rhombohedral GeSb2Se2Te2 (space group R3m, #160), isolated sheet, 2-layer / rev-vdW-DF2 (remark: doubtful) / valence band maximum below the vacuum level 4.91 eV